Simulation summary

At the DFT (r2SCAN) level, double perovskite BiYBa2O6 shows a strain at the best match to Ge(001) that keeps its symmetry of 6.8 %, a smallest cell that fits Ge(001) within 2% of 145 Å², a strain at the best simple match to Ge(001) that keeps its symmetry of 6.8 % and a strain at the best simple match to Ge(001) of 6.8 %. According to DFT (r2SCAN), Ruddlesden–Popper Zr2Ba3O7 has a strain at the best match to Ge(001) that keeps its symmetry of 4.6 %, a smallest cell that fits Ge(001) within 2% of 145 Å², a strain at the best simple match to Ge(001) that keeps its symmetry of 4.6 % and a strain at the best simple match to Ge(001) of 4.6 %. According to DFT (r2SCAN), Ba8Zr3Sb4O24 (I4/mmm) has a strain at the best match to Ge(001) that keeps its symmetry of 3.1 %, a strain at the best simple match to Ge(001) that keeps its symmetry of 3.1 % and a strain at the best simple match to Ge(001) of 3.1 %.